Simulation summary

α-quartz SiO2(10-10) with 7.6 vicinal silanols per nm², etch step (*O)3SiF + HF(g) → (*O)2SiF2 + *OH (HF breaking the Si-O back bond, with a neighbouring group of the surface as the proton's relay), 1.31 nm² cell | RPBE//r²SCAN+rVV10 (remark: r2SCAN+rVV10 missed its lab check on barriers) | activation energy from the adsorbed state 2.25 eV | barrier height relative to the separated reactants 1.95 eV | E_a (reverse) 2.05 eV